TiNiCuAl, (110) film, about 8 Å thick | HSE06 | N(E) within ~0.2 eV of E_F: 0.362 states/eV per atom
orthorhombic GeNb8 in Fmmm, orthorhombic | HSE06 | N(E) within ~0.2 eV of E_F: 0.715 states/eV per atom
V5Cu in Cmmm, (010) surface, 6.0 Å film | BEEF-vdW | N(E) within ~0.2 eV of E_F: 1.953 states/eV per atom
CsCo2S2 in I4/mmm | r2SCAN-L | N(E) within ~0.2 eV of E_F: 0.764 states/eV per atom | degree of spin polarisation around E_F: 46.38 % | maximum atom-resolved spin moment: 0.788 μ_B
NiAuSnSb in P3m1, (11-20) surface, 4.1 Å film | LDA | N(E) within ~0.2 eV of E_F: 0.618 states/eV per atom
monoclinic MoNbSe2Te2 in Cm, monoclinic | r2SCAN+D3(BJ) | N(E) within ~0.2 eV of E_F: 0.623 states/eV per atom
AuAgSb in F-43m, (110) surface, 13.6 Å film | r2SCAN | N(E) within ~0.2 eV of E_F: 0.384 states/eV per atom
rhombohedral AsSc2Te in R-3m, rhombohedral | HSE06 | N(E) within ~0.2 eV of E_F: 0.376 states/eV per atom | ⟨v_F⟩: 5.776 10⁵ m/s
VPt in P4/mmm | WC | N(E) within ~0.2 eV of E_F: 0.714 states/eV per atom | ⟨v_F⟩: 4.483 10⁵ m/s
cubic AgAuPdSn in F-43m, cubic, (110) surface, d_slab = 18.4 Å | HISS | N(E) within ~0.2 eV of E_F: 0.268 states/eV per atom
tetragonal ScY2Zn in P4mm, tetragonal, (110) surface, d_slab = 7.3 Å | r2SCAN | N(E) within ~0.2 eV of E_F: 1.633 states/eV per atom
tetragonal TaV2W3 in P4/mmm, tetragonal, (101) surface, d_slab = 11.8 Å | PBEsol | N(E) within ~0.2 eV of E_F: 0.865 states/eV per atom
hexagonal Bi2Sc6Zn in P-62m, hexagonal, (10-10) surface, d_slab = 6.7 Å | BEEF-vdW | N(E) within ~0.2 eV of E_F: 1.557 states/eV per atom
tetragonal InSe4Y8 in I4/m, tetragonal, (101) surface, d_slab = 11.3 Å | HSE06 | N(E) within ~0.2 eV of E_F: 0.518 states/eV per atom
hexagonal Fe2Mo in P6_3/mmc, hexagonal, (10-10) surface, d_slab = 12.0 Å | PBEsol | N(E) within ~0.2 eV of E_F: 1.317 states/eV per atom | degree of spin polarisation around E_F: 1.24 % | maximum atom-resolved spin moment: 2.491 μ_B
tetragonal NiTa in P4/nmm, tetragonal, (001) surface, d_slab = 17.3 Å | r2SCAN | N(E) within ~0.2 eV of E_F: 0.663 states/eV per atom
hexagonal AsHf2P in P6_3/mmc, hexagonal, (11-20) surface, d_slab = 5.5 Å | HSE06 | N(E) within ~0.2 eV of E_F: 0.285 states/eV per atom
cubic CuPdScSn in F-43m, cubic | vdW-DF-cx | N(E) within ~0.2 eV of E_F: 0.372 states/eV per atom | ⟨v_F⟩: 5.394 10⁵ m/s
orthorhombic Al3CoNi in Imm2, orthorhombic | LDA | N(E) within ~0.2 eV of E_F: 0.610 states/eV per atom
Ag2GaY8, (100) slab, film thickness ~8 Å, plane indexed on the ordered lattice | r2SCAN | N(E) within ~0.2 eV of E_F: 1.182 states/eV per atom
Ti4RuAg in P4/mmm, (110) surface, 4.2 Å film | HSE06 | N(E) within ~0.2 eV of E_F: 0.623 states/eV per atom
tetragonal NbRu2Ti in P4/mmm, tetragonal | r2SCAN+D3(BJ)-ATM+SOC | N(E) within ~0.2 eV of E_F: 0.769 states/eV per atom
monoclinic Pd5Se2 in C2/c, monoclinic, (001) surface, d_slab = 8.2 Å | mBEEF | N(E) within ~0.2 eV of E_F: 0.576 states/eV per atom
CrB2 in R-3m, (11-20) surface, 5.8 Å film | r2SCAN+SOC | N(E) within ~0.2 eV of E_F: 0.378 states/eV per atom | maximum atom-resolved spin moment: 1.617 μ_B | max. abs. orbital moment on a single atom: 0.002 μ_B
tetragonal Au4Cu4Sn in I4/m, tetragonal | vdW-DF2 | N(E) within ~0.2 eV of E_F: 0.296 states/eV per atom
monoclinic IrTe6V2 in C2/m, monoclinic, (100) surface, d_slab = 9.6 Å | HSEsol | N(E) within ~0.2 eV of E_F: 0.323 states/eV per atom | degree of spin polarisation around E_F: -78.55 % | maximum atom-resolved spin moment: 2.479 μ_B
monoclinic Mo3Nb2W2 in C2/m, monoclinic, (100) surface, d_slab = 14.9 Å | OFR2 | N(E) within ~0.2 eV of E_F: 0.702 states/eV per atom
Fr2N2Br in C2/m | optPBE-vdW | N(E) within ~0.2 eV of E_F: 0.649 states/eV per atom
Zr2NbBi in P4/mmm | r2SCAN+SOC | N(E) within ~0.2 eV of E_F: 0.594 states/eV per atom | ⟨v_F⟩: 4.227 10⁵ m/s
tetragonal As2BaPt2 in I4/mmm, tetragonal, (100) surface, d_slab = 6.7 Å | HSEsol (remark: doubtful) | N(E) within ~0.2 eV of E_F: 0.363 states/eV per atom
hexagonal CoGeTi in P6_3mc, hexagonal, (10-10) surface, d_slab = 6.9 Å | r2SCAN | N(E) within ~0.2 eV of E_F: 1.050 states/eV per atom
orthorhombic BPd2 in Pnnm, orthorhombic, (110) surface, d_slab = 6.9 Å | r2SCAN | N(E) within ~0.2 eV of E_F: 0.316 states/eV per atom